First-principles data

## Sb4Te3Se3 [Cm, No. 8]
diffusion Monte Carlo on cohesion (with LDA's fixed nodes) results
cohesive energy by diffusion Monte Carlo: 2.81 eV per atom

## Be3N2 [Ia-3]
diffusion Monte Carlo on cohesion (with LDA's fixed nodes) results
cohesive energy by diffusion Monte Carlo: 5.17 eV per atom